First-principles data

At the HSE06 level, a Fe_Al center in wurtzite aluminum nitride shows a net spin moment (charge +1) of 4 μB, a net spin moment (charge 0) of 5 μB and a net spin moment (charge -1) of 4 μB. According to r²SCAN, the cubic gold (211) surface [No. 229] (outermost layer half a plane of Au, subsurface Au) has a tensile surface stress averaged over directions of 1.7 N/m. At the r2SCAN with HSE06 band edges level, Au on Cu's site in CuAuGa2O4 [P-6m2] (in the growth that favours it most) shows a formation energy with Fermi level in mid gap of 0.31 eV. At the r²SCAN level, the tetragonal CaSiP2 (102) surface [No. 92] (outermost layer P, subsurface 3 Ca (out of Ca3Si), CaSi (out of Ca3Si) and P, from the bulk band edges) shows an electron affinity of 3.41 eV. At the r²SCAN level, a V_Rh^{×} center in tetragonal La2MnRh3Ge4 [No. 115] (Wyckoff 1c, x = 0.5, y = 0.5, z = 0.5, rhodium-rich) shows a unrelaxed formation energy of 2.20 eV and a change of net moment of 0.0 μB. At the r2SCAN with HSE06 band edges level, a Se_As center in pyrite-type platinum diarsenide (in the growth regime where the defect forms most readily) (remark: further charges may be stable) shows a formation energy with Fermi level in mid gap of 0.04 eV. According to r²SCAN, a random solid solution of ZnO0.933S0.067 [No. 186] has a volume of 12.2 Å³/atom. At the r2SCAN with HSE06 band edges level, a V_Cu center in orthorhombic YCuS2 [No. 62] (in the growth regime where the defect forms most readily) shows a formation energy with Fermi level in mid gap of -0.12 eV. At the r²SCAN level, the Ruddlesden-Popper Sr3Fe2O7 (101) surface (outermost layer half a plane of O, subsurface FeO, O and Sr) shows a tensile surface stress averaged over directions of 1.0 N/m. According to r2SCAN with HSE06 band edges, a Li_Zn center in triclinic Cu2ZnSnSeS3 [No. 1] (in the growth regime where the defect forms most readily) has a formation energy with Fermi level at valence band top (charge 0) of 0.72 eV and a formation energy with Fermi level at valence band top (charge -1) of 0.78 eV. At the r2SCAN+rVV10 with HSE06 band edges level, a Na_Sm center in rhombohedral NaSmSe2 [No. 166] (remark: further charges may be stable; 4f levels left out) shows a transition level above valence band (-1/-2) of 0.63 eV and a transition level below conduction band (-1/-2) of 1.91 eV. According to r2SCAN+rVV10, the orthorhombic CuHgSCl (001) surface [No. 51] (outermost layer Cl, subsurface Cu2Hg, from the bulk band edges) has an ionization energy of 5.65 eV.